First-principles data

When Cs₃Cu₂Cl₅ in Pnma, no. 62 is calculated with r²SCAN+rVV10, the electrons per atom (filled shells, Cs 5p) is 6.0, the band centre from the valence band top (filled shells, Cs 5p) is -8.25 eV, the electrons per atom (filled shells, Cu 3d) is 9.8, the band centre from the valence band top (filled shells, Cu 3d) is -0.89 eV, the electrons per atom (filled shells, Cl 3p) is 5.7 and the band centre from the valence band top (filled shells, Cl 3p) is -3.57 eV.
We ran r²SCAN on ScMoSi in Pnma and found that its elastic constant (C44) is 115 GPa, its elastic constant (C55) is 83.6 GPa and its elastic constant (C66) is 114 GPa.